Al2NaKTe4 [#97] by PBEsol => orientationally averaged effective hole mass (harmonic average) 0.529 m_0, polycrystalline shear modulus in the Voigt-Reuss-Hill approximation 13.44 GPa, Young's modulus E in the Hill approximation 33.78 GPa, elastic constant C11 33.41 GPa, elastic constant C12 18.07 GPa
NbReP [Pnma] by SevenNet-l3i5 (machine-learned potential) => mean atomic volume 14.9 Å^3/atom
Ge2Pb3C3Sn2 [#160] by LDA => near-Fermi-level density of states (DOS, window half-width ≈ 0.2 eV) 0.240 states/eV per atom
Zr2Hf3N5 [#166] by PBEsol => near-Fermi-level density of states (DOS, window half-width ≈ 0.2 eV) 0.327 states/eV per atom